Task: estimate the PBEsol result for AlBP2 (No. 31).
Answer: cell volume per atom 15.5 Å³/atom

Task: estimate the PBEsol result for ordered AlAs0.75Sb0.25 (No. 160).
Answer: cell volume per atom 24.3 Å³/atom